Simulation summary

r²SCAN gives LaPdZnGe2 in I-4m2 a V/N of 19 Å³ per atom.

r²SCAN predicts that GaZnAg₄ in Pnma has a mean net atomic charge of Ag from Bader analysis of -0.12 e, a mean net atomic charge of Zn from Bader analysis of 0.27 e and a mean net atomic charge of Ga from Bader analysis of 0.22 e.

r2SCAN+rVV10 predicts that C₂H₆CsF₂Ga in C2/c has a bulk modulus of 11 GPa.

r²SCAN predicts that Au₂Mg₁₀Ba in Fmmm has a plasma energy of 4.40 eV, a root mean square (RMS) electron velocity on the Fermi surface of 5.96 ×10⁵ m/s, a product of electrical resistivity ρ and carrier mean free path λ of 16.7 ×10⁻¹⁶ Ω m², a minimum plasma energy ħω_p of 3.66 eV, a maximum Drude plasma frequency of 4.86 eV and a best-axis ρλ of 14.6 ×10⁻¹⁶ Ω m².